According to r2SCAN, Ni4ZrB (#191) has a Re(ε) at 633 nm of -7.8 and an imaginary relative permittivity (2nk) at 633 nm of 23.
At the r2SCAN level, Mg14SiBi (#38) shows a Si-3p N(E_F) per eV per Si atom of 0.39, a Bi-6s N(E_F) per eV per Bi atom of 0.016 and a Bi-6p N(E_F) per eV per Bi atom of 0.24.
According to r2SCAN+rVV10, Ta2Te3 (#11) has a mean interband ε″ (800–2500 nm) of 14.
According to r2SCAN, ZnPt12Sb3 (#123) has a ρλ product along the least favorable axis of 41.4 ×10⁻¹⁶ Ω m².